Relaxed structures from a DFT study of interstitial Li at the As core of the 30° Shockley partial in BAs (F-43m)

They can include metastable forms and reference structures, such as a clean host or a free molecule. Learned potentials proposed many of the starting structures, and made any amorphous part.

The defect in the dipole's cell (As288B288Li, charge +1), relaxed in r2SCAN:
577
Lattice="18.0959 -16.6167 0.8433 17.1672 16.6167 -0.6945 0 0 13.5337" pbc="T T T"
As 10.554 7.953 -0.267
B 12.529 8.636 -0.168
B 24.255 8.629 -0.213
B 14.584 3.109 -0.057
As 14.529 5.181 -0.114
As 20.398 5.176 -0.093
B 16.486 5.866 -0.092
B 22.337 5.872 -0.138
As 16.465 7.938 -0.104
As 22.315 7.932 -0.148
B 18.42 8.624 -0.1
As 12.546 10.72 -0.147
As 18.422 10.694 -0.077
B 14.523 11.398 -0.085
B 20.375 11.381 -0.097
As 18.512 2.414 -0.02
B 20.446 3.109 -0.046
As 14.57 13.474 -0.017
As 20.394 13.452 -0.042
B 16.545 14.168 0.007
As 10.917 -0.363 0.119
As 16.669 -0.351 0.087
B 12.814 0.341 0.076
B 18.597 0.343 0.067
B 10.963 -2.497 0.217
B 22.658 -2.407 0.224
As 9.027 -3.318 0.349
As 24.711 -5.852 0.379
B 9.047 -5.329 0.395
As 26.688 -3.017 0.421
As 7.081 -5.947 0.495
B 26.683 -5.129 0.471
B 5.167 -2.473 0.604
As 5.207 -0.369 0.734
B 28.708 -2.374 0.774
B 3.329 0.356 0.825
As 34.771 -0.355 0.971
B 32.856 0.353 1.018
As 3.539 2.439 1.007
B 5.544 3.118 1.081
As 28.854 -0.296 1.155
As 5.591 5.196 1.156
B 29.114 3.183 1.295
As 29.139 5.231 1.322
B 7.578 5.858 1.32
B 25.252 5.909 1.443
As 25.238 7.955 1.45
B 9.566 8.663 1.39
As 9.648 2.385 1.499
As 27.181 2.521 1.486
As 11.566 5.176 1.496
As 23.322 5.192 1.54
As 13.517 7.947 1.54
As 21.436 2.42 1.646
B 11.615 3.097 1.565
B 23.361 3.126 1.583
As 17.472 5.176 1.61
B 13.532 5.869 1.558
B 19.419 5.864 1.599
As 19.395 7.931 1.587
B 15.484 8.63 1.583
B 21.343 8.618 1.557
As 15.493 10.706 1.608
As 21.337 10.68 1.575
B 17.457 11.393 1.625
As 8.036 -0.519 1.728
B 21.535 0.349 1.729
As 15.58 2.415 1.662
B 17.524 3.105 1.66
As 17.495 13.467 1.687
B 19.453 14.163 1.678
B 17.748 -13.473 1.845
As 13.755 -0.358 1.804
As 19.604 -0.349 1.761
As 25.399 -0.295 1.753
B 9.895 0.342 1.812
B 15.685 0.344 1.771
As 15.79 -14.173 1.854
As 17.796 -11.402 1.906
B 19.758 -10.711 1.924
As 19.779 -8.636 1.949
B 15.867 -7.946 1.945
As 15.855 -5.879 1.934
B 17.8 -5.184 1.922
As 11.973 -3.184 1.95
As 17.758 -3.114 1.873
B 13.868 -2.428 1.885
B 19.701 -2.42 1.87
Li 10.008 -1.814 1.95
B 13.914 -10.701 1.958
As 13.922 -8.64 1.976
B 21.743 -7.948 1.992
As 21.738 -5.87 1.974
B 11.953 -5.24 1.991
B 23.701 -5.172 2.036
As 23.669 -3.092 1.965
B 25.621 -2.357 2.022
As 25.694 -8.658 2.139
B 10.023 -7.987 2.077
As 10.016 -5.938 2.083
B 8.033 -2.571 2.071
As 27.678 -5.853 2.208
B 6.116 -5.26 2.213
B 27.168 0.569 2.173
As 6.107 -3.207 2.251
B 29.665 -5.193 2.376
B 6.305 0.337 2.417
As 29.706 -3.112 2.45
B 31.709 -2.44 2.526
As 2.378 -0.36 2.503
B 0.461 0.351 2.55
As 31.903 -0.355 2.695
B 30.027 0.348 2.775
As 6.543 2.399 2.77
As 30.08 2.452 2.927
B 28.168 5.919 3.035
B 8.572 3.032 3.097
B 26.208 3.285 3.139
As 8.576 5.144 3.058
As 26.207 5.288 3.132
As 10.553 7.954 3.118
B 10.554 5.856 3.152
B 22.344 5.872 3.245
As 22.32 7.933 3.236
B 12.529 8.639 3.217
B 24.265 8.622 3.171
As 12.543 10.724 3.24
As 12.629 2.415 3.308
As 24.326 2.457 3.278
B 14.582 3.109 3.33
B 20.453 3.107 3.336
As 14.528 5.181 3.271
As 20.404 5.176 3.29
B 16.485 5.867 3.292
As 16.465 7.939 3.279
B 18.421 8.625 3.283
As 18.426 10.697 3.305
B 14.52 11.4 3.303
B 20.381 11.385 3.286
As 20.41 13.457 3.339
B 18.619 0.344 3.446
B 24.363 0.367 3.391
As 18.518 2.414 3.363
As 14.563 13.476 3.373
B 16.537 14.168 3.397
As 18.698 -14.175 3.525
As 16.687 -0.35 3.469
As 22.478 -0.337 3.459
B 12.768 0.348 3.488
B 14.848 -13.465 3.574
B 20.673 -13.475 3.55
As 14.88 -11.398 3.629
As 20.73 -11.402 3.617
B 16.83 -10.707 3.609
As 16.843 -8.637 3.633
B 18.797 -7.946 3.637
As 18.786 -5.875 3.624
B 14.874 -5.193 3.626
B 20.74 -5.184 3.645
As 14.842 -3.124 3.585
As 20.697 -3.113 3.589
B 16.773 -2.421 3.554
B 22.643 -2.407 3.611
As 10.838 -0.346 3.614
B 22.707 -10.72 3.679
As 11.005 -8.655 3.745
As 22.732 -8.637 3.7
B 12.946 -7.959 3.681
As 12.939 -5.9 3.676
B 10.955 -2.47 3.687
B 24.706 -7.95 3.797
As 24.713 -5.853 3.762
B 9.027 -5.251 3.789
As 9.002 -3.187 3.814
As 26.703 -3.031 3.798
As 7.084 -5.938 3.883
B 26.689 -5.137 3.852
B 5.198 -2.475 3.993
B 27.229 0.564 3.998
B 28.736 -2.392 4.136
As 5.329 -0.389 4.107
B 3.404 0.346 4.184
As 34.747 -0.355 4.381
As 28.987 -0.319 4.416
B 32.826 0.352 4.431
As 3.553 2.432 4.383
B 5.55 3.112 4.458
As 5.595 5.193 4.536
B 29.133 3.192 4.645
As 27.213 2.513 4.717
As 29.145 5.236 4.696
B 7.58 5.857 4.702
B 9.566 8.664 4.775
As 9.62 2.368 4.895
As 11.56 5.17 4.881
As 23.319 5.194 4.933
B 13.529 5.865 4.943
B 25.25 5.913 4.855
As 13.516 7.944 4.923
As 25.238 7.959 4.853
B 21.341 8.618 4.94
As 25.526 -0.28 5.012
As 15.584 2.416 5.044
As 21.432 2.421 5.038
B 11.598 3.088 4.952
B 17.526 3.106 5.042
B 23.355 3.128 4.974
As 17.473 5.176 4.993
B 19.419 5.864 4.981
As 19.395 7.931 4.97
B 15.484 8.628 4.966
As 15.496 10.703 4.99
As 21.336 10.679 4.961
B 17.459 11.391 5.007
B 15.698 0.345 5.143
B 21.516 0.349 5.138
As 17.5 13.465 5.067
B 19.46 14.162 5.057
As 15.783 -14.174 5.246
B 17.743 -13.472 5.235
As 13.778 -0.357 5.176
As 19.592 -0.349 5.165
As 17.794 -11.401 5.292
B 13.918 -10.698 5.338
B 19.757 -10.709 5.309
As 19.779 -8.634 5.333
B 15.867 -7.945 5.33
As 15.855 -5.878 5.32
B 17.799 -5.184 5.307
As 11.935 -3.155 5.35
As 17.757 -3.114 5.261
As 23.682 -3.08 5.343
B 13.853 -2.43 5.266
B 19.698 -2.42 5.258
B 9.789 0.317 5.277
As 13.924 -8.639 5.361
B 10.023 -7.986 5.45
B 21.744 -7.945 5.376
As 21.742 -5.865 5.357
B 11.951 -5.221 5.37
B 23.708 -5.165 5.417
B 25.647 -2.345 5.385
As 25.695 -8.658 5.522
As 10.019 -5.939 5.452
As 27.675 -5.851 5.594
B 6.111 -5.261 5.602
B 8.034 -2.555 5.559
As 6.109 -3.212 5.652
B 29.658 -5.187 5.766
As 29.693 -3.102 5.846
B 31.69 -2.433 5.918
As 8.027 -0.552 5.92
As 2.409 -0.361 5.864
B 6.228 0.341 5.854
B 0.493 0.351 5.915
As 31.805 -0.342 6.11
B 29.856 0.382 6.198
As 6.524 2.403 6.164
As 30.031 2.464 6.317
As 8.572 5.147 6.445
B 28.174 5.907 6.417
B 8.562 3.042 6.486
B 26.269 3.115 6.51
As 26.242 5.198 6.508
B 10.552 5.856 6.536
As 10.554 7.953 6.501
B 22.337 5.874 6.629
As 22.317 7.935 6.619
B 12.529 8.637 6.599
B 24.257 8.635 6.555
As 12.546 10.721 6.619
B 24.513 0.38 6.739
As 12.632 2.407 6.687
As 18.512 2.414 6.748
As 24.349 2.44 6.653
B 14.582 3.108 6.711
B 20.446 3.11 6.721
As 14.529 5.18 6.654
As 20.399 5.177 6.674
B 16.485 5.866 6.676
As 16.465 7.938 6.663
B 18.42 8.624 6.667
As 18.423 10.695 6.69
B 14.523 11.399 6.682
B 20.376 11.382 6.671
As 14.57 13.474 6.749
As 20.398 13.453 6.726
As 22.561 -0.337 6.82
B 12.803 0.337 6.848
B 18.598 0.343 6.835
B 16.545 14.168 6.774
As 18.709 -14.175 6.904
B 20.682 -13.476 6.929
B 16.764 -2.422 6.938
As 10.91 -0.383 6.931
As 16.67 -0.351 6.857
B 14.825 -13.472 6.962
As 14.872 -11.401 7.013
As 20.734 -11.403 6.997
B 16.825 -10.709 6.994
As 16.842 -8.638 7.016
B 18.797 -7.946 7.021
As 18.788 -5.873 7.007
B 14.868 -5.191 7.01
B 20.744 -5.181 7.028
As 14.83 -3.122 6.967
As 20.705 -3.107 6.97
B 10.938 -2.469 7.029
B 22.658 -2.407 6.991
B 22.71 -10.723 7.061
As 10.999 -8.654 7.128
As 22.733 -8.638 7.083
B 12.942 -7.958 7.064
As 12.93 -5.895 7.058
As 24.711 -5.852 7.146
B 24.706 -7.95 7.18
B 9.05 -5.304 7.167
B 26.683 -5.129 7.238
As 9.053 -3.283 7.166
As 26.688 -3.017 7.188
As 7.088 -5.939 7.265
B 5.171 -2.472 7.375
B 28.708 -2.374 7.541
As 5.221 -0.37 7.509
B 3.339 0.355 7.595
As 34.771 -0.355 7.738
B 32.856 0.353 7.785
As 3.542 2.438 7.775
As 28.854 -0.296 7.922
B 5.547 3.116 7.85
As 5.592 5.195 7.924
B 29.114 3.183 8.062
As 29.139 5.231 8.089
B 7.578 5.86 8.088
B 25.252 5.91 8.21
As 25.239 7.957 8.216
B 9.566 8.663 8.157
As 9.648 2.37 8.267
As 27.181 2.521 8.253
B 11.608 3.095 8.332
B 23.361 3.127 8.349
As 11.565 5.174 8.263
As 23.322 5.192 8.307
B 13.531 5.868 8.325
As 13.517 7.946 8.307
B 15.483 8.63 8.35
B 21.342 8.619 8.323
As 21.339 10.681 8.342
As 15.578 2.414 8.429
As 21.436 2.421 8.412
B 17.523 3.105 8.427
As 17.471 5.175 8.377
B 19.418 5.864 8.366
As 19.396 7.931 8.354
As 15.493 10.705 8.375
B 17.457 11.393 8.392
B 19.452 14.163 8.443
As 8.091 -0.561 8.519
As 19.604 -0.349 8.528
As 25.399 -0.295 8.519
B 15.683 0.344 8.538
B 21.535 0.349 8.496
As 17.495 13.467 8.454
As 15.79 -14.173 8.621
B 17.748 -13.473 8.612
As 17.758 -3.114 8.64
B 19.701 -2.42 8.637
As 13.753 -0.36 8.572
B 9.901 0.318 8.58
As 17.796 -11.402 8.673
B 13.914 -10.701 8.724
B 19.758 -10.711 8.691
As 13.922 -8.64 8.742
As 19.779 -8.636 8.716
B 15.866 -7.946 8.712
As 15.854 -5.879 8.7
As 21.739 -5.87 8.741
B 17.8 -5.184 8.689
As 11.918 -3.146 8.717
As 23.669 -3.092 8.732
B 13.842 -2.431 8.653
B 10.023 -7.984 8.844
B 21.743 -7.948 8.759
As 10.016 -5.935 8.85
B 11.946 -5.214 8.757
B 23.701 -5.172 8.803
B 8.065 -2.568 8.842
B 25.621 -2.357 8.789
As 25.694 -8.657 8.907
B 27.168 0.569 8.94
As 27.678 -5.853 8.975
B 6.115 -5.255 8.979
As 6.125 -3.203 9.016
B 29.665 -5.192 9.143
As 29.706 -3.112 9.217
B 6.343 0.321 9.178
B 31.709 -2.44 9.293
As 2.379 -0.36 9.268
B 0.462 0.351 9.317
As 31.903 -0.355 9.462
B 30.027 0.348 9.542
As 6.551 2.39 9.534
As 30.08 2.452 9.694
As 8.577 5.144 9.824
B 28.168 5.918 9.801
B 8.573 3.034 9.858
B 26.208 3.285 9.905
As 26.207 5.288 9.898
B 10.554 5.856 9.918
As 10.554 7.954 9.885
B 24.265 8.624 9.937
As 24.327 2.457 10.045
As 14.526 5.178 10.037
B 22.344 5.872 10.011
As 16.464 7.938 10.045
As 22.32 7.934 10.002
B 12.528 8.639 9.984
B 18.42 8.625 10.049
As 12.543 10.724 10.006
As 12.622 2.405 10.072
As 18.518 2.414 10.129
B 14.576 3.105 10.096
B 20.453 3.107 10.103
As 20.404 5.176 10.056
B 16.483 5.865 10.059
As 18.426 10.696 10.072
B 14.52 11.4 10.07
B 20.38 11.384 10.052
As 14.563 13.476 10.14
As 20.41 13.457 10.104
As 16.686 -0.35 10.234
As 22.479 -0.337 10.226
B 12.744 0.336 10.248
B 18.618 0.344 10.213
B 24.363 0.367 10.158
B 16.537 14.168 10.163
As 18.699 -14.175 10.292
B 14.847 -13.465 10.341
B 20.674 -13.475 10.316
As 14.835 -3.123 10.344
B 16.768 -2.422 10.319
As 10.812 -0.392 10.318
As 14.88 -11.398 10.395
As 20.731 -11.402 10.383
B 16.829 -10.707 10.376
B 22.707 -10.72 10.446
As 16.843 -8.637 10.399
B 12.945 -7.956 10.446
B 18.797 -7.946 10.403
As 12.936 -5.896 10.434
As 18.786 -5.875 10.391
B 14.872 -5.191 10.392
B 20.74 -5.184 10.412
As 20.698 -3.112 10.355
B 10.925 -2.457 10.405
B 22.644 -2.407 10.378
As 11.005 -8.656 10.509
As 22.732 -8.637 10.467
As 24.713 -5.853 10.529
As 9.014 -3.174 10.545
B 24.706 -7.95 10.564
As 7.086 -5.936 10.647
B 9.025 -5.242 10.554
B 26.689 -5.137 10.619
As 26.703 -3.031 10.565
B 5.197 -2.477 10.751
B 27.229 0.564 10.764
B 28.736 -2.392 10.903
As 5.332 -0.39 10.862
B 3.406 0.345 10.948
As 34.746 -0.355 11.147
As 3.554 2.432 11.149
As 28.987 -0.319 11.182
B 32.825 0.352 11.198
B 5.553 3.109 11.22
As 5.596 5.191 11.301
B 29.133 3.191 11.412
As 27.213 2.513 11.484
As 29.145 5.235 11.462
B 7.58 5.857 11.467
B 9.566 8.664 11.542
As 11.559 5.169 11.647
B 25.25 5.911 11.622
As 25.238 7.957 11.618
As 9.62 2.365 11.652
B 11.597 3.086 11.715
B 23.355 3.128 11.741
As 23.319 5.193 11.699
B 13.528 5.864 11.709
B 19.419 5.863 11.748
As 13.516 7.943 11.69
As 19.394 7.93 11.736
B 15.483 8.628 11.733
B 21.341 8.617 11.706
As 21.334 10.678 11.726
As 25.526 -0.28 11.779
As 15.582 2.415 11.808
As 21.432 2.421 11.805
B 17.525 3.106 11.808
As 17.472 5.175 11.759
As 15.495 10.702 11.757
B 17.459 11.391 11.774
As 17.499 13.465 11.833
B 19.459 14.162 11.821
As 13.773 -0.359 11.93
As 19.592 -0.349 11.931
B 15.695 0.344 11.906
B 21.516 0.349 11.905
As 15.783 -14.174 12.012
B 17.743 -13.472 12.001
As 17.757 -3.114 12.024
B 13.852 -2.431 12.028
B 19.698 -2.42 12.024
B 9.786 0.309 11.998
As 17.794 -11.401 12.058
B 13.918 -10.698 12.104
B 19.757 -10.709 12.076
As 13.924 -8.639 12.124
As 19.779 -8.634 12.1
B 15.867 -7.945 12.096
B 21.744 -7.945 12.142
As 15.855 -5.879 12.084
As 21.742 -5.865 12.124
B 11.95 -5.222 12.132
B 17.799 -5.184 12.074
As 11.934 -3.157 12.07
As 23.682 -3.08 12.11
B 10.024 -7.99 12.214
As 10.019 -5.945 12.207
B 23.708 -5.165 12.184
B 25.647 -2.345 12.152
As 25.695 -8.659 12.289
B 8.029 -2.556 12.291
As 27.675 -5.851 12.361
B 6.11 -5.263 12.365
As 6.103 -3.212 12.411
B 29.658 -5.187 12.533
As 29.693 -3.102 12.613
As 2.407 -0.361 12.627
B 6.221 0.34 12.614
B 31.69 -2.433 12.685
As 8.023 -0.552 12.658
B 0.492 0.352 12.681
As 31.805 -0.342 12.877
As 6.523 2.403 12.928
B 29.856 0.383 12.965
As 30.031 2.464 13.084
B 8.562 3.039 13.243
As 8.572 5.146 13.21
B 28.174 5.906 13.184
B 26.269 3.114 13.277
As 26.242 5.197 13.275
B 10.553 5.855 13.302
As 24.349 2.439 13.42
B 24.513 0.38 13.506
As 12.634 2.411 13.45
As 22.56 -0.337 13.587
As 18.709 -14.175 13.67
B 14.824 -13.472 13.728
B 20.682 -13.476 13.693
As 14.836 -3.123 13.725
As 20.704 -3.108 13.736
B 16.767 -2.422 13.703
As 14.872 -11.401 13.78
As 20.734 -11.403 13.763
B 16.825 -10.709 13.76
B 22.709 -10.723 13.826
As 16.842 -8.638 13.783
As 22.733 -8.638 13.849
B 12.943 -7.962 13.829
B 18.797 -7.946 13.787
As 12.933 -5.901 13.816
As 18.788 -5.873 13.774
B 14.87 -5.193 13.776
B 20.744 -5.181 13.795
As 10.999 -8.656 13.893
B 24.706 -7.95 13.946
